| formula | case | method | cation relaxation energy (E_rearranged − E_neutral geometry) [eV] | energy of the relaxed anion relative to the anion at the neutral geometry [eV] |
|---|---|---|---|---|
| gaseous BaI2 | name: barium diiodide | ωB97M-V//ωB97X-D3(BJ) | -1.10 | -0.16 |